Computed values

monoclinic Cd2MgBeS2Se2 (space group Pm, no. 6); optB88-vdW; CBM effective mass: 0.19 m₀
Sc3Al2GaN6 (space group P3m1); rev-vdW-DF2; CBM effective mass: 0.28 m₀
Cs2RbNbSe3Te (space group Cm); r2SCAN; CBM effective mass: 1.18 m₀
monoclinic Tl2SnZn2Te4 (space group C2/m, no. 12); LDA (remark: doubtful: the gap is so narrow that the bands may be inverted); CBM effective mass: 0.18 m₀
monoclinic CuAlSeS (space group Pm, no. 6); PBEsol; CBM effective mass: 0.66 m₀
monoclinic HfZrS3Se (space group Cm, no. 8); rVV10 (remark: doubtful); CBM effective mass: 0.64 m₀
rhombohedral NaMg4Sb3 (space group R-3m, no. 166); r2SCAN; CBM effective mass: 0.29 m₀
hexagonal SrPdO3 (space group P63mc, no. 186); PBEsol; CBM effective mass: 1.80 m₀
tetragonal KBaSb (space group P4/nmm, no. 129); mBJ (remark: doubtful); CBM effective mass: 1.20 m₀
rhombohedral CsIrS2 (space group R3m, no. 160); WC; CBM effective mass: 0.48 m₀
SnGe3Se4 (space group Pm); LDA; CBM effective mass: 0.31 m₀
rhombohedral KNa2Au3P2 (space group R-3m, no. 166); HLE17; CBM effective mass: 0.34 m₀
As4Se4I3Br (space group Cm); rVV10; CBM effective mass: 0.19 m₀
CsRbS (space group P42/mmc); r2SCAN; CBM effective mass: 0.36 m₀
monoclinic Sr4AsSbBr2 (space group P2/m, no. 10); r2SCAN; CBM effective mass: 0.35 m₀
orthorhombic MgCdZn2Se4 (space group Pmm2, no. 25); r2SCAN; CBM effective mass: 0.14 m₀
HgZn4STe4 (space group R3m); r2SCAN (remark: doubtful: the gap is so narrow that the bands may be inverted); CBM effective mass: 0.07 m₀
tetragonal BaMgO2 (space group P4/nmm, no. 129); r2SCAN; CBM effective mass: 0.52 m₀
trigonal Sn3GeS6Se2 (space group P3m1, no. 156); r²SCAN+rVV10; CBM effective mass: 0.42 m₀
orthorhombic Cd2PtO4 (space group Pbam, no. 55); r²SCAN+rVV10; CBM effective mass: 0.27 m₀
trigonal In2ZrCl6 (space group P-3m1, no. 164); r²SCAN+rVV10; CBM effective mass: 0.91 m₀
Sr2TlInBr2Cl4 (space group P1); PBEsol (remark: doubtful); CBM effective mass: 0.90 m₀
monoclinic NaLiMg2I6 (space group Cm, no. 8); r²SCAN+D3(BJ); CBM effective mass: 0.32 m₀
monoclinic HgTlGaSnBr4 (space group Cm, no. 8); HSEsol; CBM effective mass: 0.31 m₀